Calculated properties

Formula	Space group	observed	Method	Result
MgZn4InAlO8	Pm	-	r²SCAN, averaged at 300 K, over all directions	average effective mass of holes 1.98 m_0
W5Si3	I4/mcm	formation enthalpy -134 kJ/mol (single crystal)	DFT (r2SCAN)	E_form -0.16 eV/atom